Li2Zn2SbP (P-4m2) / PBEsol (remark: doubtful: the gap is so narrow that the bands may be inverted) / hole eff. mass (directional harmonic avg.): 0.119 mₑ
WMoSSe3 (Cm), 2D form, 2-layer-thick film / optB88-vdW / hole eff. mass (directional harmonic avg.): 1.310 mₑ
HfGeO4 (P21/c) / SCAN / hole eff. mass (directional harmonic avg.): 1.818 mₑ
Al2InGaN4 (Cm) / PBEsol / hole eff. mass (directional harmonic avg.): 0.602 mₑ
PbZr2SnO8 (Cmm2) / PBEsol / hole eff. mass (directional harmonic avg.): 1.760 mₑ / mixing energy relative to PbSn3O8 and PbZr3O8 in the Cmmm structure: 21.97 meV per atom
WMoSeTe3 (C2/m), sheet, 2 layers / PW91 / hole eff. mass (directional harmonic avg.): 1.811 mₑ
Pt3ZnSO5 (Pm) / PBE (remark: doubtful) / hole eff. mass (directional harmonic avg.): 0.674 mₑ
perovskite BaSnO3 / r2SCAN+D3(BJ) (remark: doubtful) / hole eff. mass (directional harmonic avg.): 1.017 mₑ
BiSbBr6 (C2) / PBE+D3(BJ) / hole eff. mass (directional harmonic avg.): 2.065 mₑ
Pb4SSe2Te (Cm) / rev-vdW-DF2 / hole eff. mass (directional harmonic avg.): 0.198 mₑ
Ga2AlInO6 (Cm) / PBE / hole eff. mass (directional harmonic avg.): 3.323 mₑ / mixing energy relative to GaAlO3 and GaInO3 in the Cm structure: -16.99 meV per atom
AgP2SbSe6 (C2) / r2SCAN+D3(BJ) (remark: doubtful) / hole eff. mass (directional harmonic avg.): 1.231 mₑ
PbAs2Se2Te2 (R-3m), 2D form, 2-layer-thick film / LDA / hole eff. mass (directional harmonic avg.): 0.388 mₑ
half-Heusler ScPtSb / PBEsol / hole eff. mass (directional harmonic avg.): 0.225 mₑ / Voigt–Reuss–Hill shear modulus: 58.87 GPa / Young's modulus (Voigt–Reuss–Hill average): 152.7 GPa / elastic stiffness c11: 189.4 GPa / elastic stiffness c12: 93.11 GPa / elastic stiffness c44: 67.34 GPa
Ca2WMoO8 (I-4) / r2SCAN / hole eff. mass (directional harmonic avg.): 2.232 mₑ
Lu2AlGaO6 (R3) / PBE (remark: doubtful) / hole eff. mass (directional harmonic avg.): 2.598 mₑ